DFT results

| Crystal | Symmetry | Case | Method | Remark | Result | experimental value |
|---|---|---|---|---|---|---|
| TlBO₃ | Pnma, #62 | - | r2SCAN+rVV10 | - | calculated Eg 0.22 eV | - |
| CuS2 | Pnnm | - | DFT (r2SCAN) | - | ρ_calc 4.32 g/cm³; ΔE vs. competing phases 2 meV/atom; cohesive energy of the solid 3.46 eV atom⁻¹; electronic density of states at the Fermi level N(EF) 0.42 per eV per atom | CuS2 (pyrite type, Pa-3): density 4.24 g/cm³ |
| LiPbF3 | P4mm | - | DFT (r2SCAN) | - | atomic volume 12.2 Å³ per atom | - |
| scheelite-type SrZnF₄ | - | element: F, temperature: 800, vacancies: 0 | PET-MAD corrected by r2SCAN, by classical dynamics | an upper limit | log₁₀ of the MD-simulated 800 K F self-diffusivity D* (defect-free lattice, DFT-corrected machine-learning potential, may be an upper limit) -8.57 cm²/s; log₁₀ σ_F (ionic, 800 K, perfect crystal, value or upper limit) -3.10 log₁₀ of S/cm | - |